## low-density amorphous InGaZnO4 (4.75 g/cm³), O atom (bonded to 1 In, 1 Ga and 2 Zn at 1.93 to 2.17 Å), non-defective cell, melt-quench realization 7
HSE06 on r²SCAN geometries results
remark: such values missed their lab check; a learned potential made the glass
¹⁷O quadrupole coupling C_Q (eQV_zz/h): 2.70 MHz